Calculated properties

With rev-vdW-DF2, we obtain for TaPt<sub>2</sub>S<sub>2</sub>Se<sub>4</sub> (P3m1, no. 156) a mean density of states in a window of roughly ±0.2 eV centred on E<sub>F</sub> of 0.272 states/eV per atom.

Calculations on FeRu<sub>3</sub> (C2/m, no. 12) with HSE (remark: not the ground state) yield a mean density of states in a window of roughly ±0.2 eV centred on E<sub>F</sub> of 0.636 states/eV per atom, a degree of spin polarisation around E<sub>F</sub> of 20.16 % and a maximum local spin moment of 3.467 Bohr magnetons.

Calculations on TaIr<sub>4</sub>Al<sub>5</sub> (P4/mmm, no. 123) with HSEsol yield a mean density of states in a window of roughly ±0.2 eV centred on E<sub>F</sub> of 0.144 states/eV per atom.

With WC, we obtain for Ta<sub>5</sub>Mo (C2/m, no. 12) a mean density of states in a window of roughly ±0.2 eV centred on E<sub>F</sub> of 1.057 states/eV per atom.

Calculations on AlB<sub>4</sub>P<sub>5</sub> (R3m, no. 160) with r²SCAN yield a mean density of states in a window of roughly ±0.2 eV centred on E<sub>F</sub> of 0.056 states/eV per atom.

With SOGGA11, we obtain for W<sub>2</sub>GeP (P4mm, no. 99) a mean density of states in a window of roughly ±0.2 eV centred on E<sub>F</sub> of 0.355 states/eV per atom and a Fermi-surface average of v<sub>F</sub> of 4.917 10⁵ m/s.

With HSE, we obtain for Co2Sn3Pb (Fmm2) (at 8 GPa) a mean density of states in a window of roughly ±0.2 eV centred on E<sub>F</sub> of 0.309 states/eV per atom.

Calculations on MgSn<sub>5</sub> (P-62m, no. 189) with HSE yield a mean density of states in a window of roughly ±0.2 eV centred on E<sub>F</sub> of 0.502 states/eV per atom.

With r²SCAN, we obtain for AgSb<sub>2</sub>Sn (P4mm, no. 99) a mean density of states in a window of roughly ±0.2 eV centred on E<sub>F</sub> of 0.514 states/eV per atom and a Fermi-surface average of v<sub>F</sub> of 8.962 10⁵ m/s.

With HISS+SOC, we obtain for Ca2AuMg (P4/mmm) (on the lattice of Ca2AuAg) a mean density of states in a window of roughly ±0.2 eV centred on E<sub>F</sub> of 0.594 states/eV per atom and a Fermi-surface average of v<sub>F</sub> of 5.390 10⁵ m/s.

With SCAN+rVV10, we obtain for ScPt<sub>2</sub>Zn (I4/mmm, no. 139) (-2.25% strain along [100], no Poisson relaxation) a mean density of states in a window of roughly ±0.2 eV centred on E<sub>F</sub> of 0.276 states/eV per atom, a Fermi-surface average of v<sub>F</sub> of 8.136 10⁵ m/s, an energy difference ΔE with respect to the unstrained lattice of 7.146 meV/atom and a longitudinal stress in uniaxial tension (+) or compression (−) of -6.408 GPa.

Calculations on Hf3RuCd2 (P4/mmm) with r2SCAN-L yield a mean density of states in a window of roughly ±0.2 eV centred on E<sub>F</sub> of 0.687 states/eV per atom.